Relaxed structures from a DFT study of P substituting for Ni at the metastable form of the coincidence interface of Si-terminated NiSi2(111) with N-terminated TiN(111)

They can include metastable forms and reference structures, such as a clean host or a free molecule. Learned potentials proposed many of the starting structures, and made any amorphous part.

A periodic cell (N48Ni35PSi72Ti36), relaxed in r2SCAN with the first 45 atoms held:
192
Lattice="9.52 3.2978 0 -7.616 6.5957 0 -0.0978 -0.2688 24.8727" pbc="T T T"
Ti 0.23 1.734 19.207
Ti 2.212 3.739 19.192
Ti -0.53 4.455 19.18
Ti 3.134 1.023 19.334
Ti -2.58 2.3 19.33
Ti -3.425 4.989 19.309
Ti -6.394 5.539 19.324
Ti 4.136 5.991 19.331
Ti 1.374 6.605 19.339
Ti 7.956 2.834 19.395
Ti 5.018 3.283 19.395
Ti -1.523 7.114 19.366
N 4.733 1.567 20.428
N 1.815 2.122 20.371
N -0.968 2.896 20.363
N 6.617 3.94 20.432
N 1.079 4.915 20.362
N 0.097 7.712 20.428
N 0.018 0.171 20.532
N 3.673 4.339 20.528
N -1.768 5.422 20.497
N -3.869 3.402 20.581
N -4.79 5.954 20.581
N 2.978 7.175 20.591
Si -5.063 4.414 21.464
Si 0.92 1.249 21.676
Si -1.271 4.122 21.666
Si 2.285 4.577 21.665
Si 6.45 4.294 22.107
Si 0.495 7.688 22.103
Si -3.096 7.839 22.106
Ni -3.22 3.271 22.644
Ni -4.995 6.576 22.648
Ni 2.54 6.683 22.647
Ni 0.652 3.313 22.863
Ni 8.339 3.252 22.881
Ni 4.474 3.402 22.885
Ni -1.339 6.583 22.905
Si -1.232 2.18 23.397
Si 2.574 2.246 23.407
Si 0.606 5.511 23.41
Si 6.363 2.216 23.459
Si -3.17 5.428 23.485
Si 4.391 5.565 23.486
Si 2.633 8.836 23.491
Si -3.094 3.582 0.069
Si -4.932 6.866 0.071
Si 2.658 6.93 0.071
Si 0.753 3.591 0.193
Si 4.53 3.646 0.211
Si 8.424 3.593 0.21
Si -1.183 6.846 0.225
Ni -1.194 2.508 0.91
Ni 2.669 2.453 0.919
Ni 6.46 2.499 0.916
Ni 0.78 5.82 0.909
Ni -3.086 5.75 0.977
Ni 4.535 5.846 0.968
Ni 2.71 9.09 0.98
Si 0.742 1.408 1.667
Si -1.141 4.697 1.667
Si 2.654 4.684 1.657
Si 6.441 4.71 1.677
Si -3.057 7.969 1.693
Si 0.77 8.003 1.673
Si -4.957 4.697 1.78
Si -1.17 2.511 3.229
Si 2.66 2.491 3.236
Si 6.459 2.501 3.244
Si 0.766 5.81 3.223
Si -3.075 5.788 3.278
Si 4.562 5.829 3.266
Si 2.684 9.09 3.278
Ni 0.733 1.418 3.981
Ni -1.138 4.718 3.979
Ni 2.665 4.697 3.962
Ni 6.456 4.705 3.996
Ni -3.061 7.989 4.027
Ni 0.758 7.997 3.987
Ni -4.949 4.7 4.139
Si -3.016 3.596 4.821
Si 0.762 3.615 4.751
Si 4.56 3.608 4.77
Si 8.361 3.599 4.759
Si -4.988 6.923 4.824
Si -1.145 6.907 4.779
Si 2.644 6.882 4.802
Si 0.726 1.429 6.32
Si -1.117 4.738 6.321
Si 2.674 4.712 6.304
Si 6.464 4.692 6.333
Si 0.764 7.989 6.318
Si -4.942 4.706 6.443
Si -3.084 8.02 6.359
Ni 8.347 3.571 7.041
Ni 0.787 3.656 7.023
Ni -2.937 3.572 7.127
Ni 4.556 3.619 7.06
Ni -1.144 6.934 7.081
Ni 2.651 6.87 7.111
Ni -5.015 6.951 7.141
Si -3.061 5.863 7.839
Si 6.411 2.535 7.892
Si 2.656 2.6 7.95
Si 0.707 5.831 7.938
Si 4.574 5.789 7.876
Si 2.609 9.06 7.906
Si -0.97 2.424 7.971
Si 8.245 3.443 9.414
Si -3.152 3.742 9.364
Si 0.774 3.776 9.411
Si 4.445 3.701 9.512
Si 2.429 6.835 9.546
Si -5.245 7.148 9.54
Si -1.33 7.051 9.485
Ni 6.329 2.595 10.148
Ni 4.491 5.894 10.122
Ni -3.235 6.025 10.061
Ni 0.042 1.789 10.15
Ni 2.565 2.723 10.247
Ni 0.403 5.84 10.205
Ni 2.463 9.049 10.194
Si -5.004 4.807 10.529
P -1.738 2.827 10.881
Si 4.464 1.584 11.211
Si 0.406 7.913 11.242
Si -1.543 5.134 11.366
Si 6.348 4.391 11.458
Si 2.23 3.85 12.204
Si 0.332 1.672 12.302
Si -6.291 5.523 12.348
Si 4.213 6.109 12.278
N 4.686 1.636 12.989
N 0.115 7.756 13.007
N 0.165 0.073 13.123
N 1.821 2.291 13.129
N 6.617 3.923 13.126
N 3.69 4.526 13.055
N 1.082 4.862 13.141
N -1.857 5.42 13.063
N 2.989 7.21 13.105
N -0.831 2.62 13.246
N -3.928 3.254 13.259
N -4.876 6.035 13.257
Ti -0.258 6.046 14.131
Ti -3.174 6.578 14.139
Ti 6.339 2.157 14.166
Ti -2.239 3.794 14.224
Ti 3.547 2.711 14.333
Ti -1.348 1.064 14.362
Ti 0.606 3.356 14.434
Ti 5.387 4.895 14.4
Ti 2.511 5.552 14.445
Ti 1.53 8.26 14.372
Ti 1.648 0.608 14.512
Ti -5.021 4.428 14.506
N -1.565 7.139 15.447
N -0.65 4.434 15.522
N 3.248 1.092 15.571
N 0.302 1.654 15.617
N -2.556 2.188 15.571
N 7.905 2.743 15.561
N 5.085 3.257 15.561
N 2.251 3.852 15.585
N -3.435 4.951 15.552
N -6.357 5.522 15.638
N 4.118 6.043 15.642
N 1.247 6.636 15.559
Ti -1.899 5.51 16.729
Ti 0.007 0.003 16.849
Ti 4.769 1.635 16.8
Ti 1.933 2.208 16.821
Ti -0.961 2.743 16.795
Ti -3.819 3.281 16.838
Ti 6.643 3.832 16.834
Ti 3.817 4.411 16.842
Ti 0.955 4.993 16.784
Ti -4.71 6.049 16.834
Ti 0.027 7.716 16.804
Ti 2.861 7.185 16.858
N 1.583 0.548 18.041
N 0.635 3.317 17.967
N -2.219 3.889 18.015
N 2.562 5.503 18.04
N -0.284 6.101 18.036
N -1.327 1.117 18.057
N 6.354 2.198 18.115
N 3.533 2.699 18.056
N -5.064 4.41 18.085
N 5.39 4.929 18.092
N -3.127 6.6 18.07
N 1.574 8.274 18.092

A periodic cell (N48Ni35PSi72Ti36), relaxed in r2SCAN with the first 45 atoms held:
192
Lattice="9.52 3.2978 0 -7.616 6.5957 0 -0.0978 -0.2688 24.8727" pbc="T T T"
Ti 0.23 1.734 19.207
Ti 2.212 3.739 19.192
Ti -0.53 4.455 19.18
Ti 3.134 1.023 19.334
Ti -2.58 2.3 19.33
Ti -3.425 4.989 19.309
Ti -6.394 5.539 19.324
Ti 4.136 5.991 19.331
Ti 1.374 6.605 19.339
Ti 7.956 2.834 19.395
Ti 5.018 3.283 19.395
Ti -1.523 7.114 19.366
N 4.733 1.567 20.428
N 1.815 2.122 20.371
N -0.968 2.896 20.363
N 6.617 3.94 20.432
N 1.079 4.915 20.362
N 0.097 7.712 20.428
N 0.018 0.171 20.532
N 3.673 4.339 20.528
N -1.768 5.422 20.497
N -3.869 3.402 20.581
N -4.79 5.954 20.581
N 2.978 7.175 20.591
Si -5.063 4.414 21.464
Si 0.92 1.249 21.676
Si -1.271 4.122 21.666
Si 2.285 4.577 21.665
Si 6.45 4.294 22.107
Si 0.495 7.688 22.103
Si -3.096 7.839 22.106
Ni -3.22 3.271 22.644
Ni -4.995 6.576 22.648
Ni 2.54 6.683 22.647
Ni 0.652 3.313 22.863
Ni 8.339 3.252 22.881
Ni 4.474 3.402 22.885
Ni -1.339 6.583 22.905
Si -1.232 2.18 23.397
Si 2.574 2.246 23.407
Si 0.606 5.511 23.41
Si 6.363 2.216 23.459
Si -3.17 5.428 23.485
Si 4.391 5.565 23.486
Si 2.633 8.836 23.491
Si -3.116 3.589 0.072
Si -4.951 6.876 0.074
Si 2.642 6.94 0.074
Si 0.73 3.611 0.196
Si 8.399 3.609 0.208
Si 4.506 3.655 0.213
Si -1.201 6.858 0.226
Ni -1.218 2.52 0.914
Ni 2.643 2.465 0.923
Ni 6.439 2.512 0.917
Ni 0.761 5.841 0.928
Ni -3.105 5.761 0.975
Ni 4.51 5.848 0.981
Ni 2.679 9.106 0.971
Si 0.714 1.421 1.673
Si -1.163 4.709 1.67
Si 2.623 4.693 1.678
Si 6.417 4.719 1.688
Si -3.08 7.984 1.688
Si 0.745 8.026 1.69
Si -4.99 4.712 1.758
Si -1.214 2.529 3.234
Si 2.615 2.511 3.242
Si 6.417 2.529 3.248
Si 0.717 5.843 3.244
Si -3.117 5.808 3.271
Si 4.506 5.844 3.279
Si 2.63 9.121 3.266
Ni 0.688 1.439 3.991
Ni -1.184 4.732 3.987
Ni 2.601 4.709 4.003
Ni 6.409 4.727 4.019
Ni -3.098 8.012 4.017
Ni 0.713 8.044 4.02
Ni -5.013 4.733 4.094
Si -3.092 3.632 4.786
Si 0.695 3.625 4.787
Si 4.506 3.623 4.78
Si 8.313 3.642 4.798
Si -5.027 6.945 4.797
Si -1.19 6.928 4.777
Si 2.597 6.914 4.804
Si 0.662 1.455 6.338
Si -1.214 4.747 6.327
Si 2.579 4.728 6.348
Si -3.121 8.044 6.349
Si -5.041 4.744 6.398
Si 6.385 4.747 6.354
Si 0.686 8.047 6.353
Ni 0.656 3.636 7.09
Ni 4.486 3.641 7.072
Ni -3.116 3.658 7.077
Ni 8.287 3.666 7.112
Ni -1.202 6.939 7.075
Ni 2.573 6.907 7.104
Ni -5.062 6.982 7.099
Si -3.109 5.867 7.835
Si 6.359 2.538 7.902
Si -1.25 2.561 7.928
Si 2.595 2.625 7.925
Si 4.501 5.823 7.891
Si 2.559 9.097 7.861
Si 0.665 5.839 7.95
Si 0.617 3.725 9.445
Si -4.957 7.067 9.399
Si 8.185 3.599 9.47
Si -3.041 3.715 9.463
Si 2.525 6.828 9.508
Si -1.243 6.956 9.495
Si 4.513 3.678 9.558
Ni 6.366 2.494 10.146
Ni 4.595 5.868 10.142
Ni -3.157 5.966 10.079
Ni 2.528 9.086 10.136
Ni -1.312 2.549 10.212
Ni 2.575 2.69 10.213
Ni 0.559 5.838 10.22
P 0.665 1.424 10.396
Si -4.972 4.776 10.537
Si 4.522 1.559 11.216
Si 6.505 4.461 11.318
Si -1.432 4.983 11.275
Si 0.425 7.89 11.264
Si 2.242 3.838 12.204
Si -6.278 5.511 12.343
Si 4.218 6.1 12.277
Si 0.342 1.662 12.481
N 4.697 1.629 12.988
N 3.698 4.519 13.041
N -1.808 5.369 12.982
N 0.132 7.751 13.016
N 6.639 3.952 13.05
N 1.096 4.853 13.142
N 2.993 7.204 13.097
N 0.167 0.047 13.151
N 1.839 2.297 13.168
N -0.834 2.637 13.222
N -3.923 3.251 13.246
N -4.872 6.034 13.256
Ti 6.344 2.164 14.147
Ti -0.263 6.042 14.11
Ti -3.147 6.557 14.113
Ti -2.236 3.795 14.181
Ti 3.56 2.701 14.335
Ti -1.387 1.058 14.361
Ti 5.405 4.874 14.365
Ti 2.517 5.548 14.442
Ti 1.537 8.257 14.383
Ti 1.671 0.585 14.549
Ti 0.619 3.376 14.471
Ti -5.011 4.417 14.5
N -1.559 7.136 15.431
N -0.651 4.435 15.517
N -3.428 4.95 15.54
N 3.264 1.084 15.575
N 0.307 1.651 15.618
N -2.553 2.19 15.561
N 7.91 2.74 15.559
N 5.095 3.256 15.555
N 2.263 3.849 15.588
N -6.348 5.512 15.643
N 4.126 6.038 15.635
N 1.254 6.631 15.56
Ti -1.891 5.504 16.72
Ti 4.777 1.631 16.792
Ti 1.939 2.208 16.83
Ti -0.956 2.738 16.795
Ti -3.807 3.273 16.824
Ti 6.647 3.829 16.831
Ti 3.823 4.411 16.834
Ti 0.963 4.996 16.791
Ti -4.702 6.041 16.839
Ti 0.028 7.712 16.797
Ti 0.01 0.004 16.852
Ti 2.871 7.189 16.863
N 1.588 0.546 18.042
N 0.636 3.317 17.968
N -2.216 3.888 18.012
N 2.568 5.502 18.039
N -0.284 6.102 18.036
N -1.327 1.117 18.056
N 6.357 2.198 18.114
N 3.54 2.699 18.055
N -5.057 4.406 18.084
N 5.393 4.929 18.089
N -3.12 6.599 18.068
N 1.575 8.272 18.091

A periodic cell (N48Ni35PSi72Ti36), relaxed in r2SCAN with the first 45 atoms held:
192
Lattice="9.52 3.2978 0 -7.616 6.5957 0 -0.0978 -0.2688 24.8727" pbc="T T T"
Ti 0.23 1.734 19.207
Ti 2.212 3.739 19.192
Ti -0.53 4.455 19.18
Ti 3.134 1.023 19.334
Ti -2.58 2.3 19.33
Ti -3.425 4.989 19.309
Ti -6.394 5.539 19.324
Ti 4.136 5.991 19.331
Ti 1.374 6.605 19.339
Ti 7.956 2.834 19.395
Ti 5.018 3.283 19.395
Ti -1.523 7.114 19.366
N 4.733 1.567 20.428
N 1.815 2.122 20.371
N -0.968 2.896 20.363
N 6.617 3.94 20.432
N 1.079 4.915 20.362
N 0.097 7.712 20.428
N 0.018 0.171 20.532
N 3.673 4.339 20.528
N -1.768 5.422 20.497
N -3.869 3.402 20.581
N -4.79 5.954 20.581
N 2.978 7.175 20.591
Si -5.063 4.414 21.464
Si 0.92 1.249 21.676
Si -1.271 4.122 21.666
Si 2.285 4.577 21.665
Si 6.45 4.294 22.107
Si 0.495 7.688 22.103
Si -3.096 7.839 22.106
Ni -3.22 3.271 22.644
Ni -4.995 6.576 22.648
Ni 2.54 6.683 22.647
Ni 0.652 3.313 22.863
Ni 8.339 3.252 22.881
Ni 4.474 3.402 22.885
Ni -1.339 6.583 22.905
Si -1.232 2.18 23.397
Si 2.574 2.246 23.407
Si 0.606 5.511 23.41
Si 6.363 2.216 23.459
Si -3.17 5.428 23.485
Si 4.391 5.565 23.486
Si 2.633 8.836 23.491
Si -3.066 3.542 0.07
Si -4.904 6.824 0.075
Si 2.691 6.894 0.074
Si 0.79 3.549 0.195
Si 4.561 3.595 0.212
Si 8.456 3.553 0.208
Si -1.141 6.802 0.225
Ni 2.705 2.4 0.924
Ni -1.155 2.459 0.906
Ni 6.502 2.452 0.911
Ni 0.829 5.778 0.916
Ni -3.043 5.704 0.968
Ni 4.572 5.784 0.973
Ni 2.735 9.047 0.977
Si 0.78 1.357 1.676
Si -4.921 4.644 1.744
Si -1.095 4.645 1.656
Si 2.692 4.623 1.675
Si 6.488 4.654 1.68
Si -3.009 7.918 1.686
Si 0.808 7.955 1.691
Si -1.1 2.421 3.226
Si 2.728 2.399 3.243
Si 6.532 2.424 3.242
Si 0.835 5.728 3.233
Si -3.005 5.704 3.261
Si 4.616 5.733 3.269
Si 2.732 9.013 3.274
Ni 0.802 1.327 4.004
Ni -1.062 4.619 3.956
Ni 2.722 4.586 3.997
Ni 6.533 4.616 4.006
Ni -2.971 7.901 4.009
Ni 0.818 7.915 4.022
Ni -4.897 4.618 4.067
Si -2.965 3.524 4.766
Si 0.816 3.511 4.791
Si 4.642 3.503 4.778
Si 8.436 3.511 4.798
Si -4.893 6.823 4.794
Si -1.076 6.792 4.792
Si 2.725 6.788 4.792
Si -1.038 4.595 6.298
Si 2.748 4.565 6.34
Si 6.572 4.593 6.343
Si -2.954 7.902 6.341
Si 0.825 1.295 6.357
Si -4.886 4.605 6.372
Si 0.845 7.876 6.36
Ni -2.933 3.527 7.034
Ni 0.829 3.492 7.096
Ni 4.676 3.507 7.066
Ni 8.456 3.473 7.103
Ni 2.748 6.741 7.078
Ni -4.88 6.829 7.083
Ni -1.058 6.761 7.09
Si -1.029 2.325 7.942
Si 6.555 2.389 7.912
Si 2.791 2.456 7.918
Si 0.88 5.672 7.933
Si 4.674 5.665 7.891
Si 2.745 8.945 7.878
Si -3.016 5.736 7.995
Si -2.853 3.507 9.269
Si -1.03 6.694 9.397
Si -4.881 6.886 9.428
Si 0.931 3.352 9.474
Si 2.78 6.559 9.519
Si 8.492 3.308 9.59
Si 4.757 3.501 9.551
Ni 2.851 8.733 10.121
Ni 0.819 1.22 10.235
Ni 6.573 2.22 10.159
Ni -1.279 2.251 10.249
Ni 2.925 2.446 10.206
Ni 0.863 5.531 10.208
Ni 4.894 5.698 10.177
P -1.171 4.631 10.5
Si -4.527 4.706 10.49
Si 6.583 4.231 11.31
Si 0.595 7.652 11.271
Si -2.918 8.092 11.374
Si -2.75 5.736 11.666
Si 2.204 3.887 12.138
Si 0.209 1.715 12.246
Si -6.275 5.58 12.279
Si 4.25 6.075 12.258
N 3.672 4.532 13.022
N 3.034 7.227 13.041
N 0.144 7.691 13.007
N 0.146 0.093 13.094
N 4.718 1.71 13.134
N 1.774 2.341 13.059
N 6.646 3.911 13.068
N 1.055 4.897 13.149
N -0.893 2.671 13.22
N -2.006 5.494 13.208
N -4.862 6.066 13.228
N -3.916 3.26 13.261
Ti -0.296 6.052 14.122
Ti 6.358 2.179 14.171
Ti -2.247 3.782 14.211
Ti 3.51 2.767 14.34
Ti -3.219 6.645 14.328
Ti -1.34 1.06 14.351
Ti 0.583 3.379 14.404
Ti 5.414 4.886 14.37
Ti 2.514 5.565 14.423
Ti 1.557 8.272 14.356
Ti 1.631 0.646 14.46
Ti -5.035 4.444 14.483
N -0.667 4.444 15.521
N 1.239 6.644 15.545
N -1.564 7.163 15.498
N 3.209 1.129 15.6
N 0.294 1.672 15.601
N -2.562 2.195 15.564
N 7.91 2.748 15.556
N 5.082 3.272 15.563
N 2.234 3.879 15.577
N -3.461 4.958 15.588
N -6.359 5.541 15.619
N 4.115 6.052 15.624
Ti 0.002 0.009 16.832
Ti 4.764 1.657 16.817
Ti 1.928 2.216 16.806
Ti -0.973 2.753 16.786
Ti -3.834 3.296 16.835
Ti 6.647 3.847 16.836
Ti 3.811 4.432 16.835
Ti 0.952 4.998 16.776
Ti -1.907 5.508 16.759
Ti -4.748 6.063 16.844
Ti 0.019 7.727 16.805
Ti 2.854 7.191 16.852
N 1.572 0.561 18.043
N 0.628 3.321 17.964
N -2.222 3.887 18.021
N 2.56 5.511 18.037
N -0.286 6.106 18.036
N -1.326 1.121 18.054
N 6.351 2.205 18.117
N 3.522 2.713 18.057
N -5.072 4.416 18.083
N 5.387 4.934 18.085
N -3.14 6.608 18.07
N 1.574 8.281 18.088

A periodic cell (N48Ni35PSi72Ti36), relaxed in r2SCAN with the first 45 atoms held:
192
Lattice="9.52 3.2978 0 -7.616 6.5957 0 -0.0978 -0.2688 24.8727" pbc="T T T"
Ti 0.23 1.734 19.207
Ti 2.212 3.739 19.192
Ti -0.53 4.455 19.18
Ti 3.134 1.023 19.334
Ti -2.58 2.3 19.33
Ti -3.425 4.989 19.309
Ti -6.394 5.539 19.324
Ti 4.136 5.991 19.331
Ti 1.374 6.605 19.339
Ti 7.956 2.834 19.395
Ti 5.018 3.283 19.395
Ti -1.523 7.114 19.366
N 4.733 1.567 20.428
N 1.815 2.122 20.371
N -0.968 2.896 20.363
N 6.617 3.94 20.432
N 1.079 4.915 20.362
N 0.097 7.712 20.428
N 0.018 0.171 20.532
N 3.673 4.339 20.528
N -1.768 5.422 20.497
N -3.869 3.402 20.581
N -4.79 5.954 20.581
N 2.978 7.175 20.591
Si -5.063 4.414 21.464
Si 0.92 1.249 21.676
Si -1.271 4.122 21.666
Si 2.285 4.577 21.665
Si 6.45 4.294 22.107
Si 0.495 7.688 22.103
Si -3.096 7.839 22.106
Ni -3.22 3.271 22.644
Ni -4.995 6.576 22.648
Ni 2.54 6.683 22.647
Ni 0.652 3.313 22.863
Ni 8.339 3.252 22.881
Ni 4.474 3.402 22.885
Ni -1.339 6.583 22.905
Si -1.232 2.18 23.397
Si 2.574 2.246 23.407
Si 0.606 5.511 23.41
Si 6.363 2.216 23.459
Si -3.17 5.428 23.485
Si 4.391 5.565 23.486
Si 2.633 8.836 23.491
Si -3.091 3.543 0.071
Si -4.923 6.824 0.077
Si 2.665 6.894 0.076
Si 0.76 3.552 0.201
Si 4.537 3.597 0.215
Si 8.433 3.555 0.213
Si -1.172 6.802 0.228
Ni 2.68 2.402 0.924
Ni -1.19 2.462 0.92
Ni 6.476 2.454 0.917
Ni 0.793 5.781 0.929
Ni -3.072 5.699 0.983
Ni 4.541 5.786 0.977
Ni 2.715 9.046 0.982
Si 0.75 1.361 1.679
Si -1.126 4.646 1.686
Si 2.659 4.626 1.683
Si 6.451 4.655 1.697
Si -3.038 7.917 1.697
Si 0.781 7.96 1.702
Si -4.951 4.639 1.769
Si -1.16 2.425 3.244
Si 2.684 2.404 3.245
Si 6.484 2.425 3.253
Si -3.054 5.695 3.283
Si 0.778 5.739 3.25
Si 4.564 5.734 3.278
Si 2.693 9.018 3.282
Ni 0.752 1.34 3.996
Ni -1.115 4.621 4.012
Ni 2.663 4.594 4.002
Ni 6.465 4.615 4.032
Ni -3.02 7.897 4.025
Ni 0.779 7.936 4.039
Ni -4.948 4.606 4.113
Si -3.019 3.511 4.817
Si 0.769 3.509 4.83
Si 4.571 3.502 4.799
Si 8.382 3.534 4.813
Si -4.954 6.827 4.786
Si -1.11 6.808 4.811
Si 2.663 6.784 4.823
Si 0.752 1.3 6.342
Si 2.674 4.581 6.344
Si -4.938 4.568 6.417
Si -1.103 4.589 6.36
Si 6.485 4.591 6.371
Si -2.991 7.874 6.353
Si 0.791 7.896 6.375
Ni -2.996 3.488 7.124
Ni 4.578 3.474 7.103
Ni 8.39 3.514 7.125
Ni 2.665 6.731 7.134
Ni -4.946 6.798 7.073
Ni -1.073 6.772 7.125
Ni 0.779 3.484 7.165
Si 2.692 2.393 7.886
Si 6.515 2.385 7.917
Si -3.001 5.706 7.853
Si 4.602 5.679 7.905
Si 2.647 8.933 7.87
Si -1.133 2.37 8.025
Si 0.787 5.668 8.038
Si -4.98 6.764 9.378
Si 0.598 3.549 9.525
Si -2.905 3.589 9.522
Si 4.72 3.567 9.47
Si -1.058 6.777 9.536
Si 8.411 3.51 9.599
Si 2.653 6.625 9.561
Ni -3.06 5.871 10.097
Ni 2.631 8.846 10.136
Ni 0.995 1.418 10.235
Ni 6.505 2.358 10.153
Ni 4.745 5.705 10.163
Ni -1.215 2.424 10.37
Ni 0.741 5.594 10.37
P 2.904 2.525 10.46
Si -4.849 4.613 10.585
Si 6.557 4.356 11.312
Si -1.397 4.906 11.342
Si 0.546 7.779 11.28
Si -2.859 7.929 11.275
Si 2.091 4.069 12.161
Si 0.237 1.735 12.269
Si -6.286 5.569 12.295
Si 4.216 6.119 12.283
N 4.738 1.612 13.013
N 1.762 2.417 13.033
N 3.635 4.563 13.005
N -1.812 5.376 13.014
N 0.14 7.736 13.024
N 0.151 0.113 13.089
N 6.63 3.938 13.055
N 2.994 7.24 13.09
N -0.876 2.67 13.244
N -4.877 6.061 13.223
N -3.926 3.262 13.256
N 1.028 4.948 13.263
Ti -3.187 6.571 14.149
Ti 6.345 2.186 14.159
Ti -2.254 3.805 14.199
Ti -0.292 6.071 14.166
Ti -1.362 1.078 14.346
Ti 3.523 2.735 14.262
Ti 5.406 4.885 14.364
Ti 1.542 8.284 14.367
Ti 1.634 0.629 14.475
Ti 0.591 3.367 14.453
Ti -5.031 4.442 14.489
Ti 2.513 5.581 14.471
N 3.24 1.111 15.542
N 5.073 3.266 15.532
N -0.658 4.445 15.541
N -3.44 4.964 15.546
N -1.572 7.156 15.46
N 0.3 1.668 15.603
N -2.564 2.194 15.561
N 7.908 2.756 15.556
N 2.253 3.865 15.578
N -6.352 5.546 15.624
N 4.123 6.057 15.635
N 1.25 6.658 15.577
Ti -1.906 5.515 16.742
Ti 0.007 0.021 16.835
Ti 4.767 1.649 16.772
Ti 1.937 2.219 16.806
Ti -0.965 2.745 16.795
Ti -3.82 3.295 16.824
Ti 6.643 3.838 16.825
Ti 3.822 4.418 16.827
Ti 0.96 5.003 16.801
Ti -4.714 6.062 16.819
Ti 0.027 7.729 16.812
Ti 2.866 7.208 16.865
N 1.584 0.557 18.035
N 3.532 2.707 18.047
N 0.636 3.317 17.964
N -2.219 3.892 18.017
N 2.57 5.512 18.037
N -0.287 6.108 18.038
N -1.331 1.119 18.056
N 6.348 2.206 18.112
N -5.059 4.422 18.082
N 5.392 4.934 18.085
N -3.133 6.609 18.063
N 1.575 8.284 18.092
